DFT results

## strontium metaborate [Pbcn], H in an interstitial position
DFT-HSE06 results
(+/−) charge transition level above the VBM: 4.07 eV
(+/−) charge transition level below the CBM: 2.76 eV

## SnCaBa2Se4 [P2/m], neutral Sn vacancy, Sn-rich
r²SCAN+rVV10 results
defect formation energy without geometry optimisation: 2.89 eV
total magnetic moment change ΔM: 0.0 Bohr magnetons

## HZO [Cmmm], Ti incorporated on the Zr sublattice
DFT-HSE06 results
remark: further charges may be stable
zero-phonon energy for hole capture at a centre of charge -1: 3.44 eV
relaxation energy E_rel (hole capture, initial charge -1): 1.21 eV
mean phonon energy Eph for capture of a hole by the -1 charge state: 75 meV
lower bound on the Huang–Rhys factor S for hole capture in charge state -1: 16.0
classical nonradiative hole-trapping barrier (defect charge -1 before capture): 1.03 eV
photoluminescence peak energy for radiative recombination of a valence-band hole with the defect in charge state -1: 2.23 eV

## RhYO3 [Pnma], (001)-oriented surface, top layer 2 O, then O, from the bulk band edges
DFT-HSE06 results
ionization energy: 5.8 eV